According to PET-MAD-S 1.6 (machine-learned potential), trigonal ScTiGeN in #164 has a compression modulus of 138 GPa.

At the GGA-PBEsol level, trigonal Co2AlSn2 in #164 (-1% biaxial strain in the (10-10) plane) shows an atomic volume of 15.5 Å^3/atom.

At the DFT-LDA level, trigonal Ca2PdAu3In2 in #156 (at 4 GPa) shows an atomic volume of 19.9 Å^3/atom.

According to mTASK, monoclinic platinum diselenide in #14 has a calculated bandgap energy of 1.71 eV. Measurements on PtSe2 (1T, P-3m1) find a band gap of 0.62 eV (film, bilayer, scanning tunneling spectroscopy).

According to DD-PBE0, trigonal TeAsCl in #156 has a calculated bandgap energy of 1.57 eV.

At the SCAN+rVV10 level, tetragonal CuFeSb in #129 shows a calculated bandgap energy of 0.00 eV.

According to MACE-MPA-0 (machine-learned potential), rhombohedral Cd2Ga2O5 in #160 has an elastic stiffness c44 of 22.92 GPa, a Poisson's ratio (Voigt–Reuss–Hill average) of 0.415, a polycrystalline longitudinal sound velocity of 5.037 km/s, a speed of sound (shear waves, polycrystal) of 1.916 km/s and a Debye temperature (elastic) of 274.2 K.

According to r²SCAN, monoclinic Sc5GeSeS4 in #12 has a smallest first-neighbour distance of selenium of 2.633 Å and a longest Se–neighbour distance in the first coordination sphere of 2.690 Å.

According to PET-OMat-S (machine-learned potential), monoclinic Hf3Zr2CrN6 in #10 (+1% uniaxial strain along [100]) has an atomic volume of 11.4 Å^3/atom.

At the PET-MAD-S 1.6 (machine-learned potential) level, BaLi4Sb2 in R-3m shows a modulus of rigidity (Hill average) of 22.89 GPa, a Young's modulus E in the Hill approximation of 54.33 GPa, an elastic stiffness c11 of 68.61 GPa, an elastic stiffness c12 of 11.17 GPa, an elastic stiffness c13 of 9.31 GPa and an elastic stiffness c33 of 63.51 GPa.

According to PET-OMat-S (machine-learned potential), orthorhombic ZrZnSnAl in #47 has a compression modulus of 81 GPa.

According to PET-OMat-S (machine-learned potential), tetragonal Sc4ZnAuAg6 in #107 has an elastic stiffness c44 of 46.19 GPa, a Poisson's ratio (Voigt–Reuss–Hill average) of 0.323, a polycrystalline longitudinal sound velocity of 4.114 km/s, a speed of sound (shear waves, polycrystal) of 2.104 km/s and a Debye temperature (elastic) of 264.1 K.

At the r²SCAN level, orthorhombic Hf2RuPdP2 in #25 shows an energy relative to the ordered I-42d structure of 3.360 meV/atom.

At the HSE level, MnMoO4 in P4/nbm (on the lattice of CaMoO4) shows a highest spin moment of any atom of 4.657 μB and an optical transition energy (median) of 8.014 eV.

At the r²SCAN level, Ru7Al3 in C2/m shows a ΔE_f of -0.24 eV atom⁻¹.

According to r²SCAN, tetragonal Cs2Lu2Bi2S in #139 (+1.6% uniaxial strain along [100]) has an atomic volume of 38.4 Å^3/atom.

According to PET-MAD-S 1.6 (machine-learned potential), tetragonal PbCd4Se5 in #139 has an atomic volume of 24.3 Å^3/atom.

At the SOGGA level, tetragonal SrMoAsO2 in #123 shows an atomic volume of 16.1 Å^3/atom.

At the GGA-PBEsol level, rhombohedral Al7As3Sb4 in #146 shows a directionally averaged hole effective mass (harmonic mean) of 0.202 m_0.

At the GFN1-xTB (tight binding) level, PtTi7 in Fm-3m (remark: without LO-TO splitting) shows a maximum zone-center phonon frequency (no LO-TO splitting) of 325 1/cm.

At the GGA-PBEsol level, rhombohedral ordered In0.4Al0.6As0.2Sb0.8 in #160 shows a compression modulus of 51 GPa.

According to GGA-PBEsol, monoclinic Mg2Ni2Si3 in #12 (+2% uniaxial strain along [100], other dimensions held) has a DOS within ~0.2 eV of E_F of 0.302 states/eV per atom, an E_strained − E_unstrained of 3.182 meV/atom and a σ (uniaxial, tension positive) of 3.676 GPa.

At the GGA-PBEsol level, orthorhombic lead-tin yellow type I in #62 shows a ΔE_f of -1.24 eV atom⁻¹.

At the WC level, a 2D sheet of titanium trichloride (+1% uniaxial strain along a shortest lattice vector) shows a net magnetic moment μ of 0.25 μB per atom.

According to r2SCAN+D3(BJ), CH3F2NOS in P-1 (at 0.5 GPa) has an electron effective mass m* of 1.07 m_0.

According to r²SCAN, RbFeCl3 in Pm-3m (-0.75% uniaxial strain along [001]) (remark: doubtful: the cell isn't fully relaxed) has a calculated bandgap energy of 0.00 eV.

According to PBEsol+D3(BJ), GaBP2 in P-4m2 has an atomic volume of 15.4 Å^3/atom.

At the GGA-PBEsol level, orthorhombic Ba2SrZn3In9 in #42 shows a DOS within ~0.4 eV of E_F of 0.337 states/eV per atom.

According to MACE-MPA-0 (machine-learned potential), Ba5Sb2OTe in P4/mmm has an elastic stiffness c44 of 13.21 GPa, a Poisson's ratio (Voigt–Reuss–Hill average) of 0.265, a polycrystalline longitudinal sound velocity of 3.329 km/s, a speed of sound (shear waves, polycrystal) of 1.882 km/s and a Debye temperature (elastic) of 183.1 K.

At the r2SCAN+D3(BJ) level, C10H6Tl2F4N4 in C2/m (at 3 GPa) shows a lattice parameter along the a axis of 9.652 Å, a unit-cell parameter b of 8.634 Å, a c of 6.631 Å, a crystallographic density D_x of 4.008 g cm⁻³, an average nearest-neighbor distance ⟨d_NN⟩ of 1.371 Å and a smallest first-neighbour distance of nitrogen of 1.326 Å.

According to WC, cubic TiVFeCo in #216 (+1.6% biaxial strain in the (001) plane) has a DOS within ~0.2 eV of E_F of 0.978 states/eV per atom, an average Fermi velocity of 2.218 10⁵ m/s, a near-E_F spin polarization of 62.52 % and a highest spin moment of any atom of 1.108 μB.

At the DFT-LDA level, rhombohedral MnNi2Al4 in #166 shows a DOS within ~0.2 eV of E_F of 0.687 states/eV per atom, a near-E_F spin polarization of -65.91 %, a highest spin moment of any atom of 1.651 μB, a magnetocrystalline anisotropy energy (MAE, easy axis positive) of -0.012 meV/atom, a K_u of -0.146 MJ/m³ and an orbital moment of the most magnetic element of 0.036 μB.